DFT results

compound, case, theory, remark, "relative potential energy (reference: substrate at rest, projectile far from the surface) [eV]"
fluorinated (-111) surface of monoclinic HfO2 with 18.3 fluorine atoms per square nanometer, "one impact of a neutral 50 eV Xe atom, normal-incidence trajectory, lateral offset 1.14 Å from F (1.0 Å above top) and 1.30 Å from Hf (0.5 Å below top), T = 0 K, evaluated when the force on the projectile is greatest", r2SCAN+rVV10 on r2SCAN geometries, "not checked against measurements; one trajectory, not a mean", 19.99